formula & theory & valence band discontinuity ΔEv (positive if higher in AlGaN₂) [eV] & conduction band discontinuity ΔEc (positive if higher in AlGaN₂) [eV] \\
\hline
Pmc2₁ AlGaN₂ (010) [wurtzite (10-10)]/P6₃/mmc MoTe₂ (0001) heterostructure & r2SCAN+rVV10 with HSE06 band edges & -1.60 & 1.58 \\